With GGA-PBEsol, we obtain for Sc2Pd4ZnIn (#166) (remark: without LO-TO splitting) a top zone-centre optical mode of 226 cm-1.

With GGA-PBEsol, we obtain for MgSc3Fe2 (#123) (remark: without LO-TO splitting) a top zone-centre optical mode of 299 cm-1.